At the HSE level, TiMnCoSn (F-43m) (+3% biaxial strain in the (001) plane) shows a lowest Γ-point phonon frequency excluding acoustic modes (imaginary reported as negative) of 205.4 cm⁻¹.
According to HSE, BTi$_{2}$ (R$\bar{3}$m) has a lowest Γ-point phonon frequency excluding acoustic modes (imaginary reported as negative) of 271.7 cm⁻¹.
According to DFT-LDA, As$_{2}$CaZn$_{2}$ (P$\bar{3}$m1) (using the CaCd$_{2}$As$_{2}$ cell parameters) has a lowest Γ-point phonon frequency excluding acoustic modes (imaginary reported as negative) of 57.20 cm⁻¹.
At the r²SCAN level, AuIn$_{2}$ (Fm$\bar{3}$m) ((110) plane strained biaxially by +1%) shows a lowest Γ-point phonon frequency excluding acoustic modes (imaginary reported as negative) of 109.8 cm⁻¹.
According to GGA-PBEsol, gurimite (Ba$_{3}$O$_{8}$V$_{2}$) has a lowest Γ-point phonon frequency excluding acoustic modes (imaginary reported as negative) of 29.13 cm⁻¹.
At the PET-OMat-S (machine-learned potential) level, As$_{4}$IrNiRu$_{2}$Sr$_{2}$ (C222) shows a lowest Γ-point phonon frequency excluding acoustic modes (imaginary reported as negative) of 13.41 cm⁻¹.
At the r²SCAN level, CGe$_{2}$Sn$_{3}$ (I$\bar{4}$m2) (-1% strain applied along the [001] axis) shows a lowest Γ-point phonon frequency excluding acoustic modes (imaginary reported as negative) of 51.63 cm⁻¹.
According to HSE, CGaMnTa (P$\bar{3}$m1) (remark: doubtful) has a lowest Γ-point phonon frequency excluding acoustic modes (imaginary reported as negative) of 73.59 cm⁻¹.
At the r²SCAN level, CsRhTe$_{2}$ (R$\bar{3}$m) shows a lowest Γ-point phonon frequency excluding acoustic modes (imaginary reported as negative) of 51.62 cm⁻¹.
At the HSE level, AuCu$_{4}$Pd (F$\bar{4}$3m) shows a lowest Γ-point phonon frequency excluding acoustic modes (imaginary reported as negative) of 32.91 cm⁻¹.
According to HISS, BaZnGe (P63/mmc) has a lowest Γ-point phonon frequency excluding acoustic modes (imaginary reported as negative) of 66.92 cm⁻¹.
According to r²SCAN, MnPt8 (I4/mmm) (+6.75% shear strain between [100] and [001]) has a lowest Γ-point phonon frequency excluding acoustic modes (imaginary reported as negative) of 88.62 cm⁻¹.
At the GGA-PBEsol level, Cl$_{4}$Cs$_{2}$RbTl (I4/mmm) (+2% strain applied along the [001] axis) shows a lowest Γ-point phonon frequency excluding acoustic modes (imaginary reported as negative) of -49.12 cm⁻¹.
At the GGA-PBEsol level, Pt$_{2}$SnY (Fm$\bar{3}$m) shows a lowest Γ-point phonon frequency excluding acoustic modes (imaginary reported as negative) of 41.56 cm⁻¹.
According to GGA-PBEsol, Bi$_{2}$Ca$_{2}$Cd (Cmc2$_{1}$) has a lowest Γ-point phonon frequency excluding acoustic modes (imaginary reported as negative) of 35.29 cm⁻¹.
According to GGA-PBEsol, Mn$_{2}$TaTi$_{4}$V$_{3}$ (Amm2) has a lowest Γ-point phonon frequency excluding acoustic modes (imaginary reported as negative) of 70.71 cm⁻¹.
At the DFT-LDA level, SnSe (R-3m) (on the lattice of GeSe) shows a lowest Γ-point phonon frequency excluding acoustic modes (imaginary reported as negative) of 75.97 cm⁻¹.
At the CHGNet 0.3.0 (machine-learned potential) level, Mg$_{3}$S$_{4}$Sn (P4/mmm) (applied [100]–[001] shear of +1.8%) shows a lowest Γ-point phonon frequency excluding acoustic modes (imaginary reported as negative) of -55.77 cm⁻¹.
According to SevenNet-0 (machine-learned potential), IrTa$_{7}$ (I4/mmm) has a lowest Γ-point phonon frequency excluding acoustic modes (imaginary reported as negative) of 55.53 cm⁻¹.
According to HSE, Ag$_{3}$La$_{4}$Zn (P4/mmm) (P = 8 GPa) has a lowest Γ-point phonon frequency excluding acoustic modes (imaginary reported as negative) of 44.89 cm⁻¹.
According to GGA-PBEsol, AlCHf$_{2}$ MAX phase (P6$_{3}$/mmc) has a lowest Γ-point phonon frequency excluding acoustic modes (imaginary reported as negative) of 53.12 cm⁻¹.
At the GGA-PBEsol level, MgPd2Sn (Fm-3m) shows a lowest Γ-point phonon frequency excluding acoustic modes (imaginary reported as negative) of 98.97 cm⁻¹.
According to SevenNet-l3i5 (machine-learned potential), IrNiW$_{2}$ (Pmm2) has a lowest Γ-point phonon frequency excluding acoustic modes (imaginary reported as negative) of 55.35 cm⁻¹.
At the PET-OMat-S (machine-learned potential) level, Al$_{3}$P$_{2}$Sb (I$\bar{4}$m2) (using the Al$_{3}$P$_{2}$As cell parameters) shows a lowest Γ-point phonon frequency excluding acoustic modes (imaginary reported as negative) of 62.52 cm⁻¹.
At the Stillinger-Weber (force field) level, HgS$_{2}$Zn (P3m1) shows a lowest Γ-point phonon frequency excluding acoustic modes (imaginary reported as negative) of 42.75 cm⁻¹.
According to MACE-MPA-0 (machine-learned potential), Cu$_{2}$RhTi (P4/nmm) has a lowest Γ-point phonon frequency excluding acoustic modes (imaginary reported as negative) of 77.41 cm⁻¹.
At the r²SCAN level, wurtzite-kesterite Ag$_{2}$S$_{4}$SiZn ((010) plane strained biaxially by +1.5%) shows a lowest Γ-point phonon frequency excluding acoustic modes (imaginary reported as negative) of 32.47 cm⁻¹, a one-third of the trace of the high-frequency dielectric tensor of 5.786 and a n$_{avg}$ (long-wavelength limit, mean over directions) of 2.405.
At the GGA-PBEsol level, SSeTe₂Ti₂ (Imm2, #44) shows a lowest Γ-point phonon frequency excluding acoustic modes (imaginary reported as negative) of 62.00 cm⁻¹.
At the GGA-PBEsol level, AsB$_{3}$InSb$_{3}$ (P3m1) shows a lowest Γ-point phonon frequency excluding acoustic modes (imaginary reported as negative) of 15.26 cm⁻¹.
According to r2SCAN+D4, trigonal AgC$_{2}$N$_{3}$ (+3% strain applied along the [1$\bar{1}$00] axis) has a lowest Γ-point phonon frequency excluding acoustic modes (imaginary reported as negative) of 13.27 cm⁻¹, a one-third of the trace of the high-frequency dielectric tensor of 3.723 and a n$_{avg}$ (long-wavelength limit, mean over directions) of 1.929.
At the PET-MAD-S 1.6 (machine-learned potential) level, As$_{3}$Be$_{4}$Rb (P4/mmm) shows a lowest Γ-point phonon frequency excluding acoustic modes (imaginary reported as negative) of 69.94 cm⁻¹, a lattice thermal conductivity at 300 K, averaged over x, y and z of 5.196 W/m-K, a κ$_{lat}$ ⊥ c at 300 K of 6.949 W/m-K, a lattice thermal conductivity κ$_{L}$ along c at 300 K of 1.690 W/m-K and a lattice thermal conductivity (κ$_{xx}$ + κ$_{yy}$ + κ$_{zz}$)/3 at 300 K with one isotope per element of 5.211 W/m-K.
According to r²SCAN, Ag$_{2}$As$_{2}$BaCa (P$\bar{3}$m1) ((11$\bar{2}$0) plane strained biaxially by -1%) has a lowest Γ-point phonon frequency excluding acoustic modes (imaginary reported as negative) of 39.84 cm⁻¹.